Simulation summary

K6O6Pu (R-3) / DFT (r2SCAN) / formation energy: -1.98 eV/atom
γ-silver(I) tungstate (Fd-3m) / DFT (r2SCAN) / formation energy: -1.39 eV/atom; vs lab value: Ag2WO4 (phase not stated): formation enthalpy = -221.2 kcal/mol (298 K)
B8Ga2Y5 (P4/mbm) / DFT (r2SCAN) / formation energy: -0.69 eV/atom
Nb3Ru2 (P4/mmm) / DFT (r2SCAN) / formation energy: -0.21 eV/atom
C10H8O6Zn (C2/c) / r2SCAN+rVV10 / formation energy: -0.51 eV/atom
InLa4Sn3 (Pmm2) / DFT (r2SCAN) / formation energy: -0.87 eV/atom
Zr2Se3 (C2/m) / DFT (r2SCAN) / formation energy: -1.58 eV/atom
AgK4S8U3 (R-3m) / r2SCAN+rVV10 / formation energy: -1.60 eV/atom